Simulation summary

LDA run on BeCdSnSiP4 (I-4, tetragonal) (remark: doubtful: it includes the strain energy of another functional's geometry) finished: mixing energy relative to BeCdSn2P4 and BeCdSi2P4 in the I-4 structure = 29.08 meV/atom